Calculated properties

gaseous Mo(CO)(PH3), name: carbonyl(phosphine)molybdenum / ωB97M-V//ωB97X-D3(BJ) (remark: the singlet is spin-contaminated, so the true gap is probably about twice this; a ground state's spin is unsure; the neutral has a lower form) / electronic energy of the singlet relative to the triplet: 0.26 eV